hydroxylated monoclinic HfO2(001), with 7.6 bridging OH per nm², then modified (OH replaced by F: 0.9 per nm²), recoil ejection of Hf from the surface, kick along the outward normal to the Hf atom, which has 5 Hf-O and 1 Hf-F bonds to the surface and lies 1.75 Å below the highest atom, 1.06 nm² cell at 0 K | r2SCAN molecular dynamics (remark: not checked against measurements) | outward kinetic energy left to the HfFO(OH) once it has escaped (estimated after a recoil of 17.76 eV) 2.70 eV | outward kinetic energy left to the HfFO(OH) once it has escaped (estimated after a recoil of 21.22 eV) 6.62 eV | outward kinetic energy left to the HfFO(OH) once it has escaped (estimated after a recoil of 35.36 eV) 19.55 eV
amorphous indium gallium oxide with an atomic In:Ga ratio of 2:1, O atom (bonded to 4 In; to 3 In and 1 Ga without the defect; 3.94 Å from the defect) at interstitial H (charge -1; as a hydroxyl; nearest metals In at 2.5 Å, Ga at 2.7 Å, In at 2.8 Å, In at 2.8 Å and Ga at 2.9 Å) | HSE06 on r2SCAN geometries (remark: such values missed their lab check; a learned potential made the glass; it may ionize in a larger cell; metals trap two of the electrons, and in HSE06 such forms are almost never as stable as charge +1; includes a lasting rearrangement of the glass) | quadrupole coupling C_Q of ¹⁷O 1.86 MHz
bare Cu(111), N atom (bonded to C and W) of intact adsorbed W(NtBu)2(NMe2)2, coverage 0.67 per nm² | r2SCAN ΔSCF on r2SCAN+rVV10 geometries (remark: not checked against measurements) | initial-state part of the N 1s shift (relative to N bonded to C and W in gaseous W(NtBu)2(NMe2)2, after adding the adsorbate-free surface's work function) 2.09 eV
O-deficient, Gd-doped monoclinic HfO2 (P21/c), 6.25% of cation sites holding Gd and 1.56% of O sites empty for charge neutrality, clamped to the polar phase's (111) plane at -1% biaxial strain, in its own lowest orientation, one quasi-random Hf30Gd2O63 cell | r2SCAN (remark: not checked against measurements; the monoclinic phase is strongly distorted) | energy relative to the polar Pca21 film 8.3 meV per formula unit
Si–C bond cleavage in the SiC or SiCO cluster model Si(OH)2F-CH2SiH3 by NH2O⁻ in aqueous solution, 3 further explicit waters, etchant at 1 mol/L, a second alternative to the lowest path found, direct path with no adduct | LC-ωPBE-D3(BJ)/SMD//B3LYP-D4 (remark: this method missed its lab check) | Gibbs energy barrier at 25 °C (largest rise from the reactants or any minimum reached first) 150.0 kJ/mol
SiF3N(CH3)2* → N(CH3)2* + SiF3* on the Si/Ti-terminated C54-TiSi2(131) surface, indexed with a < b < c | rev-vdW-DF2 (remark: this method missed its lab check; DFT didn't follow the whole path) | activation barrier from the adsorbed reactant 0.25 eV | energy of the transition state relative to the gas-phase reactant -0.84 eV
0.5 ML O(3-fold hollow)/W(110)-(2×1), surface W atom (bonded to 2 O and 10 W, and to S of the adsorbate; 1.2 Å below the adsorbate-free surface's top heavy atom) beside the adsorbed product of the step H2S → SH* + H* (H2S dissociates at a bond to H), coverage 0.88 per nm² | RPBE ΔSCF on r2SCAN+rVV10 geometries (remark: its lab check passed, but had no case like this; the product may have lower forms) | core-level W 4f7/2 binding energy (from the Fermi level, calibrated to one measured line) 31.73 eV | core-level W 4f7/2 binding-energy shift (relative to the substrate's own line) 0.34 eV
platinum dialuminide (space group Fm-3m, no. 225), fluorite-type structure, in biaxial tension in (111), equal strains in the plane, free along its normal | r2SCAN | stiffness of the softest long-wavelength acoustic wave (at 6% biaxial strain) 7.5 GPa
R3m phase of InGaZnO4 with tungsten impurities occupying 6.25% of the zinc lattice sites (7.7×10²⁰ per cm³), crystal with Ga and Zn in separate layers, periodic array of neutral dopants, at the undoped r2SCAN lattice, site symmetry 3m, no spin-orbit coupling | TASK on r2SCAN geometries (remark: not checked against measurements; one dopant per cell can't show mixed charge states) | number of free electrons per dopant 2
surface reaction (CH3)3CNH2(ads) → CH3C(CH2)(CH3)NH2(ads) + H(ads) on Cp-covered Ru(0001) (1.9 Cp nm⁻²), 1.59 nm² cell | harmonic transition-state theory on optB88-vdW//rev-vdW-DF2 (remark: the same calculation in rev-vdW-DF2 missed its lab check on clean surfaces' barriers; any barrier to entering the layer is left out; may be too fast, as any rise to the separated fragments isn't counted) | log10 of the reaction probability per collision from the gas (300 °C, if the layer doesn't block it) -1.0
disilicon dinitride oxide (space group Cmc2_1, no. 36), Pd_i defect, in the lowest form on its migration path | DD-r2SCAN (remark: not checked against measurements) | relaxation volume (charge 0) 4.0 Å³
aqueous oxidation of the Si-Si bond of Si(OH)3-SiH2BH3⁻ (a cluster model of boron-doped silicon) by H2O2, 3 further explicit waters, etchant at 1 mol/L, one-step oxidation | ωB97M-V/SMD//B3LYP-D4 (remark: this method missed its lab check) | Gibbs energy of the reactant complex relative to the separated reactants (25 °C) 21.7 kJ/mol | Gibbs energy of the transition state relative to the separated reactants (2 Si-O bonds form, Si-Si breaks, O-O breaks and 3 H transfers, 25 °C) 124.4 kJ/mol | Gibbs energy of the product complex relative to the separated reactants (25 °C) -533.8 kJ/mol